Calculated properties

r2SCAN gives monoclinic nickel digermanide (C2/m, #12) a NN Ni–Ge separation of 2.41 angstrom.

r2SCAN gives tetragonal YPd2Ga2 (I4/mmm, #139) a stiffness matrix element C11 of 112 GPa, a stiffness matrix element C12 of 111 GPa, a stiffness matrix element C13 of 115 GPa, a stiffness matrix element C33 of 126 GPa, a stiffness matrix element C44 of 28.8 GPa and a stiffness matrix element C66 of 16.2 GPa.

r2SCAN gives rhombohedral rubidium hexafluoroantimonate (R-3, #148) a rate of change of the band gap with pressure of 34.9 meV/GPa, a computed V(dE_g/dV) of -0.60 eV, a computed volume deformation potential of the minimum direct band gap of -1.34 eV and an inverse volume compressibility of 17.3 GPa.

r2SCAN gives tetragonal CeY4N5 (I4/m, #87) a NN Y–N separation of 2.44 angstrom and a NN Ce–N separation of 2.46 angstrom.

r2SCAN predicts that hexagonal NiTa3S6 (P6_322, #182) has a density of states at the Fermi level of 0.25 per eV per atom.

r2SCAN predicts that Cu2InSeS2 (Cc) has a centre of gravity of the occupied Se 4p states with respect to the Fermi energy of -3.21 eV, a S 3p electron count per atom (filled states) of 4.8 and a centre of gravity of the occupied S 3p states with respect to the Fermi energy of -3.64 eV.

r2SCAN gives orthorhombic LaY2Mg3Pt3 (Amm2, #38) a L* of 81, a color coordinate a* of -4, a CIE 1976 b* coordinate of 10 and a C* (CIELAB color) of 11.

r2SCAN+rVV10 predicts that BaMgSbH (P3m1) has an electron effective mass m_n* (density of states) of 1.5 m0, a N_C (300 K) of 4.6e+19 cm⁻³, a ΔE to next CB of 1.05 eV, a m_h of 0.67 m0, a density-of-states mass m_d* for holes of 0.69 m0 and a N_v at 300 K of 1.4e+19 cm⁻³.